polar o-phase (Pca21) ZrO₂ (011) film with 8 layers of metal ions and vacuum on both sides, polar axis c, with 2 × (OH⁻ added on the positive face and H⁺ added on the negative face) per 38 Å² cell by PBEsol on r²SCAN+rVV10 geometries (remark: not checked against measurements; includes the effect of the field from its faces' net charge; rough, as the bare film leaves this phase) => H₂O adsorption energy per pair of charges placed on the faces, relative to the clean slab (negative if exothermic) -0.677 eV